Simulation summary

crystal & symmetry & system & functional & result \\
\hline
Ti₇WSi₅Ge₃ & No. 6 & neutral V_{Ti} center (site 6 of 7), calculated in a cell of 32 atoms & GGA-PBEsol & electronic DOS in a window of about ±0.4 eV centered on the Fermi energy 0.658 states/eV per atom \\
PtCu3 & Pm-3m & Lu substituting for Pt, 1 in 8 & r²SCAN & electronic DOS in a window of about ±0.4 eV centered on the Fermi energy 0.362 states/eV per atom \\
Ru₂WTa₃ & No. 123 & - & HSE06 & electronic DOS in a window of about ±0.4 eV centered on the Fermi energy 0.572 states/eV per atom \\
GaZnAu₆Ba₂ & No. 166 & - & r²SCAN+SOC & electronic DOS in a window of about ±0.4 eV centered on the Fermi energy 0.403 states/eV per atom \\
ordered Hf₀.₅Ti₀.₅S₁.₂₅Se₀.₇₅ & No. 6 & neutral Cuᵢ center, calculated in a cell of 24 atoms & rVV10 & electronic DOS in a window of about ±0.4 eV centered on the Fermi energy 0.412 states/eV per atom \\
NbCo & P63/mmc & - & HSE06 & electronic DOS in a window of about ±0.4 eV centered on the Fermi energy 0.820 states/eV per atom \\
NiFe₃Ti₄ & No. 47 & Zr_{Ti} center (next to 8 Fe), 1-in-16 replacement & LDA & electronic DOS in a window of about ±0.4 eV centered on the Fermi energy 0.849 states/eV per atom \\
ordered MnSi₁.₅Ge₀.₅ & No. 38 & - & MS0 & electronic DOS in a window of about ±0.4 eV centered on the Fermi energy 0.179 states/eV per atom; spin polarization ratio near the Fermi energy 83.83 %; maximum local spin moment 1.080 Bohr magnetons \\
Mo₃Nb & No. 123 & - & r²SCAN & electronic DOS in a window of about ±0.4 eV centered on the Fermi energy 0.505 states/eV per atom \\
A15 CoV₃ & - & Li_{Co} center, 1-in-8 replacement & r²SCAN+rVV10 & electronic DOS in a window of about ±0.4 eV centered on the Fermi energy 0.972 states/eV per atom \\
RhTa₅ & No. 65 & - & HISS & electronic DOS in a window of about ±0.4 eV centered on the Fermi energy 0.559 states/eV per atom \\
A15 AuTi₃ & - & Pt_{Ti} center, 1-in-24 replacement & AM05 & electronic DOS in a window of about ±0.4 eV centered on the Fermi energy 1.070 states/eV per atom \\
W₃TaS₂Se₆ & No. 6 & Sb_{Se} center (site 5 of 6), 1-in-12 replacement & r²SCAN+D3(BJ) & electronic DOS in a window of about ±0.4 eV centered on the Fermi energy 0.434 states/eV per atom \\
Pd3Au3Ga2 & P-62m & Zn substituting for Pd, 1 in 9 & GGA-PBEsol & electronic DOS in a window of about ±0.4 eV centered on the Fermi energy 0.375 states/eV per atom \\
Cu₃YSr₂O₆ & No. 123 & - & BEEF-vdW & electronic DOS in a window of about ±0.4 eV centered on the Fermi energy 0.285 states/eV per atom \\
Ca4MgGa3 & P4/mmm & - & HSE06 & electronic DOS in a window of about ±0.4 eV centered on the Fermi energy 0.380 states/eV per atom \\